{"compound": "BaCaZn2Ge2", "space_group": "P-3m1", "method": "DFT-PBEsol", "density of states within about 0.2 eV of the Fermi energy [states/eV per atom]": 0.208, "Hill-averaged shear modulus GH [GPa]": 34.74, "E_VRH [GPa]": 84.16, "C11 [GPa]": 123.8, "C12 [GPa]": 24.19, "C13 [GPa]": 34.11}
{"compound": "4H-ZnS", "method": "DFT-r2SCAN", "directionally averaged lattice thermal conductivity κL at 300 K [W m-1 K-1]": 30.05, "κL perpendicular to c at 300 K [W m-1 K-1]": 30.15, "c-axis phonon thermal conductivity κph at T = 300 K [W m-1 K-1]": 29.85, "average lattice thermal conductivity of the isotopically pure crystal at 300 K [W m-1 K-1]": 33.08, "observed": "ZnS (cubic, F-43m): thermal conductivity 0.27 W/(cm K), or 27 W/(m K) (300 K); ZnS (phase not stated): thermal conductivity 27 W/(m K) (polycrystal, CVD, multispectral grade); ZnS (wurtzite, P63mc): thermal conductivity 27 W/(m K) (in the basal plane)"}
{"compound": "KCaI2Br", "space_group": "P1", "system": "+3% biaxial strain in (001), no Poisson relaxation", "method": "DFT-r2SCAN", "remark": "without LO-TO splitting", "top zone-centre optical mode [cm⁻¹]": 185}
{"compound": "Ga2Al2PSb2As", "space_group": "C2", "method": "PET-OMAD-S (machine-learned potential)", "E_f [eV/atom]": -0.25}
{"compound": "CaBiBS4", "space_group": "C2/m", "method": "rev-vdW-DF2", "hole conductivity effective mass (directional harmonic mean) [m_e]": 0.611}
{"compound": "Eu3MgSe2Te2", "space_group": "R3m", "method": "PET-OMat-S (machine-learned potential)", "volume per atom [Å^3/atom]": 29.9}
{"compound": "Sr2In2Al2Te5Se3", "space_group": "P1", "method": "DFT-PBEsol", "longitudinal acoustic velocity (polycrystalline average) [km s⁻¹]": 3.048, "polycrystalline shear wave velocity [km s⁻¹]": 1.728, "θD^el [K]": 181.0}
{"compound": "Ir2CuZn3", "space_group": "Cmmm", "method": "DFT-PBEsol", "θD^el [K]": 328.9}
{"compound": "AgPbSeF", "space_group": "P4/nmm", "system": "-1.5% biaxial strain in the (001) plane", "method": "N12", "remark": "without LO-TO splitting", "top zone-centre optical mode [cm⁻¹]": 246}
{"compound": "AlNbO4", "space_group": "P2/c", "system": "-1% biaxial strain parallel to (100)", "method": "PET-MAD-S 1.6+D3(BJ) (machine-learned potential)", "total energy per atom referenced to zero strain [meV per atom]": 2.078, "mean in-plane normal stress in the tension-positive convention [GPa]": -3.264}
{"compound": "YVS4", "space_group": "P-1", "system": "at p = 2 GPa", "method": "HSE06+D3", "lattice constant a [angstrom]": 6.419, "unit-cell parameter b [angstrom]": 6.521, "unit-cell parameter c [angstrom]": 6.614, "volumetric mass density [g/cm3]": 3.258, "mean nearest-neighbor separation [angstrom]": 2.210, "distance from vanadium to the closest atom in its first coordination shell [angstrom]": 2.075}
{"compound": "CaLaNi2Si4", "space_group": "Amm2", "system": "+3% biaxial strain in the (100) plane, other dimensions held", "method": "DFT-r2SCAN", "mean nearest-neighbor separation [angstrom]": 2.552, "distance from silicon to the closest atom in its first coordination shell [angstrom]": 2.315, "distance from Si to its farthest first-shell neighbor [angstrom]": 2.472}
{"compound": "Hf2ZrIr6Pt3", "space_group": "C2/m", "system": "-1.5% biaxial strain in the (001) plane", "method": "DFT-PBEsol", "calculated energy gap [eV]": 0.00}
{"compound": "rock salt HfN", "system": "[110], [001] shear strain component = +5.4%", "method": "SG4", "remark": "doubtful", "total energy per atom referenced to zero strain [meV per atom]": 11.80}
{"compound": "BaSrCa2Sb2O", "space_group": "I4mm", "method": "MS2", "volume per atom [Å^3/atom]": 29.0}
{"compound": "Cs4Cu3Ag", "space_group": "Pmm2", "system": "+2% biaxial strain parallel to (001)", "method": "r2SCAN+D3(BJ)-ATM", "mean in-plane normal stress in the tension-positive convention [GPa]": 0.414}
{"compound": "Hf3TaP4", "space_group": "P3m1", "method": "DFT-HSE06", "density of states within about 0.2 eV of the Fermi energy [states/eV per atom]": 0.277}
{"compound": "Ga3AlSeTe5", "space_group": "Cm", "method": "BEEF-vdW", "calculated energy gap [eV]": 0.50}
{"compound": "NbTiSi", "space_group": "I4/mmm", "method": "DFT-PBEsol", "volume per atom [Å^3/atom]": 15.4}
{"compound": "YZrZn2", "space_group": "Fm-3m", "method": "DFT-PBEsol", "θD^el [K]": 281.2}
{"compound": "Hf2InN", "space_group": "P6_3/mmc", "system": "+1% biaxial strain parallel to (11-20)", "method": "DFT-PBEsol", "volume per atom [Å^3/atom]": 16.6}
{"compound": "CuCNTe", "space_group": "R3m", "method": "DFT-HSE06", "calculated minimum direct band gap [eV]": 2.566}
{"compound": "ScSbSe", "space_group": "P4/nmm", "system": "+1.5% uniaxial strain along [001]", "method": "r2SCAN+SOC", "volume per atom [Å^3/atom]": 24.6}
{"compound": "Ta4Zr2C3", "space_group": "P31m", "method": "TM", "E_f [eV/atom]": -0.64}